DFT results

Compound, Case, Method, Remark, Result
SiH3SiH2SiH2 adsorbed on Si-terminated IrSi(011) (axes b < a < c) precovered with 2.5 CH2CHCH2 per nm², 1.57 nm² cell, rev-vdW-DF2, "the layer rearranges into a higher form than its reference, and a lower one may exist; an adsorbate has partly split; an adsorbed state may be short-lived", shortest bond from adsorbate Si to surface Ir 2.34 Å; shortest bond from adsorbate Si to surface Si 2.50 Å; shortest bond from adsorbate H to surface Si 1.73 Å; shortest bond from adsorbate H to surface Ir 1.64 Å; longest Si-H bond length within the adsorbate 1.85 Å; longest Si-Si bond length within the adsorbate 2.72 Å
SiH on Ir(100), -, rev-vdW-DF2, -, shortest bond from adsorbate Si to surface Ir 2.44 Å; Si-H bond length within the adsorbate 1.50 Å